[transition-state theory on r2SCAN+rVV10] hydrogenated amorphous silicon carbon nitride (SiCN:H) with 39 at.% H (model composition Si36N22C28H54), reaction Si-H + H2S → Si-SH + H2 of one molecule with one Si-H bond, at one 1.5 Å bond picked for a low product, with the attacked Si bonded to 1 H, 1 N and 2 C, and the leaving H to 1 Si (remark: not checked against measurements; the glass is a bond-switching model; no tunnelling or back reaction): base-10 logarithm of the ZPE-inclusive rate prefactor in s⁻¹ at 25 °C = 12.2, log10(k/s⁻¹) at 400 °C, with the molecule already next to the bond = -4.7, log₁₀ k_eff (effective rate per bond in s⁻¹, equilibrium with 1 bar gas, 400 °C) = -7.3, base-10 logarithm of the ZPE-inclusive rate prefactor in s⁻¹ at 400 °C = 11.5, log10(k/s⁻¹) at 900 °C, with the molecule already next to the bond = 2.0, log₁₀ k_eff (effective rate per bond in s⁻¹, equilibrium with 1 bar gas, 900 °C) = -1.6